Computed values

C16H15N3O (P-1) / r2SCAN with spin–orbit coupling / spin splitting ΔE_VB 0.00 meV / spin-splitting parameter α of the valence band 0.00 eV Å / spin splitting Δ_CB 0.00 meV / conduction band spin splitting parameter α_c 0.00 eV Å